Calculated properties

[r2SCAN+D3(BJ)-ATM] TiPt2S2Se4 (P3m1), -1% biaxial strain in the (0001) plane: strain energy per atom = 2.075 meV/atom, mean in-plane stress σ∥ (positive = tensile) = -1.646 GPa
[PBEsol+D3(BJ)] NaLiIn2Te4 (I-4), +3% shear strain between [001] and [100]: strain energy per atom = 0.659 meV/atom, shear stress component = 0.214 GPa
[GGA-PBEsol] Al₂PSb (Pmc2₁), under uniaxial strain of -1.2% in the [001] direction: strain energy per atom = 1.357 meV/atom, uniaxial stress (tension positive) = -1.481 GPa
[r²SCAN] KNaPb₂Br₆ (R3), +2.4% uniaxial deformation along [11̄00], cell otherwise fixed: strain energy per atom = 1.692 meV/atom, uniaxial stress (tension positive) = 0.619 GPa
[r²SCAN] MgZnSSe (P4̄m2), (001) in-plane biaxial strain of +3%, no out-of-plane cell relaxation: strain energy per atom = 16.05 meV/atom, mean in-plane stress σ∥ (positive = tensile) = 3.542 GPa
[MS1] ZrTiPt₂Si₂ (P4̄m2), (100) in-plane biaxial strain of -2.4%, no out-of-plane cell relaxation: strain energy per atom = 27.59 meV/atom, mean in-plane stress σ∥ (positive = tensile) = -10.90 GPa
[r²SCAN] Hg₃Zn₅S₅Se₃ (P3m1), (0001)-plane biaxial strain: -2.4%: strain energy per atom = 9.241 meV/atom, mean in-plane stress σ∥ (positive = tensile) = -2.725 GPa
[PBEsol+D3(BJ)] BeZn2STe2 (P63mc), +3% biaxial strain in the (11-20) plane: strain energy per atom = 15.79 meV/atom, mean in-plane stress σ∥ (positive = tensile) = 3.784 GPa
[PET-OMAD-S (machine-learned potential)] BaMgAsBr (P4/nmm), (110)-plane biaxial strain: +2%: strain energy per atom = 4.371 meV/atom, mean in-plane stress σ∥ (positive = tensile) = 1.183 GPa
[HSE06] AlSb (P6₃/mmc), (0001)-plane biaxial strain: +1% (remark: doubtful): strain energy per atom = 1.913 meV/atom
[GGA-PBEsol] Ag, (111)-plane biaxial strain: -1.5% (remark: doubtful): strain energy per atom = 5.006 meV/atom
[GFN1-xTB (tight binding)] In₄As₃Sb (R3m), (0001) in-plane biaxial strain of -1.5%, no out-of-plane cell relaxation: strain energy per atom = 4.775 meV/atom, mean in-plane stress σ∥ (positive = tensile) = -1.790 GPa
[WC] Li₃ClI₂ (Imm2), (001)-plane biaxial strain: +1.5%: strain energy per atom = 0.417 meV/atom, mean in-plane stress σ∥ (positive = tensile) = 0.161 GPa
[SevenNet-0 (machine-learned potential)] AlB₂N₃ (I4̄m2), (110)-plane biaxial strain: +1.5%: strain energy per atom = 4.677 meV/atom, mean in-plane stress σ∥ (positive = tensile) = 6.704 GPa
[r²SCAN] In₄AlP₄Sb (Imm2), under uniaxial strain of -0.75% in the [010] direction: strain energy per atom = 0.427 meV/atom, uniaxial stress (tension positive) = -0.698 GPa
[GGA-PBEsol] KAlSiO4 (I-4), +2.4% biaxial strain in the (110) plane: strain energy per atom = 5.537 meV/atom, mean in-plane stress σ∥ (positive = tensile) = 2.357 GPa
[r2SCAN+D3(BJ)-ATM] In₅P₂As₂Sb (Cm), +1.6% uniaxial deformation along [100], cell otherwise fixed: strain energy per atom = 2.464 meV/atom, uniaxial stress (tension positive) = 1.729 GPa
[GGA-PBEsol] wurtzite CdSe (P63mc), +2% uniaxial strain along [1-100]: strain energy per atom = 1.446 meV/atom, uniaxial stress (tension positive) = 0.880 GPa
[r²SCAN] Be₆S₅O (P31m), (0001)-plane biaxial strain: +0.8%: strain energy per atom = 1.366 meV/atom, mean in-plane stress σ∥ (positive = tensile) = 2.079 GPa
[LDA] K2Na2OSe (P4mm), +1.6% biaxial strain in the (100) plane: strain energy per atom = 2.267 meV/atom, mean in-plane stress σ∥ (positive = tensile) = 1.124 GPa
[PET-OMat-S (machine-learned potential)] Mn2CoZn (P4mm), +1.5% biaxial strain in the (100) plane: strain energy per atom = 0.277 meV/atom, mean in-plane stress σ∥ (positive = tensile) = 1.221 GPa
[GGA-PBEsol] rocksalt InSe (Fm3̄m), (001)-plane biaxial strain: +1.5% (remark: doubtful: the k-mesh, or the interpolation on it, may be too coarse): strain energy per atom = 3.501 meV/atom, mean in-plane stress σ∥ (positive = tensile) = 1.184 GPa
[PET-OMat-S (machine-learned potential)] Hf2ZnN (R-3m), -1.2% biaxial strain in the (0001) plane: strain energy per atom = 4.271 meV/atom, mean in-plane stress σ∥ (positive = tensile) = -3.707 GPa
[PET-OMat-S+D3(BJ) (machine-learned potential)] SiC (Cmmm), (001)-plane biaxial strain: +0.8%: strain energy per atom = 1.657 meV/atom, mean in-plane stress σ∥ (positive = tensile) = 2.231 GPa